DFT results

| formula | space group | functional | remark | result |
|---|---|---|---|---|
| CaCo2Si2 | I4/mmm | PBEsol + Boltzmann transport | the same calculation in r2SCAN missed its lab check | a-axis phonon-limited resistivity at 373 K 18.4 uOhm cm; electrical resistivity due to phonon scattering at 373 K, current along c 11.4 uOhm cm; orientationally averaged phonon-limited resistivity at 373 K 15.2 uOhm cm |
| D022 NbPd3 | - | PBEsol + Boltzmann transport | the same calculation in r2SCAN missed its lab check | a-axis phonon-limited resistivity at 373 K 13.8 uOhm cm; electrical resistivity due to phonon scattering at 373 K, current along c 23.1 uOhm cm; orientationally averaged phonon-limited resistivity at 373 K 15.9 uOhm cm |
| Al5Mo | R-3c | r2SCAN + Boltzmann transport | this method missed its lab check | a-axis phonon-limited resistivity at 373 K 26.2 uOhm cm; electrical resistivity due to phonon scattering at 373 K, current along c 26.1 uOhm cm; orientationally averaged phonon-limited resistivity at 373 K 26.2 uOhm cm |
| WAlB | Cmcm | r2SCAN + Boltzmann transport | this method missed its lab check | a-axis phonon-limited resistivity at 373 K 15.7 uOhm cm; ρb(373 K), phonon-limited 74.6 uOhm cm; electrical resistivity due to phonon scattering at 373 K, current along c 26.9 uOhm cm; orientationally averaged phonon-limited resistivity at 373 K 26.3 uOhm cm |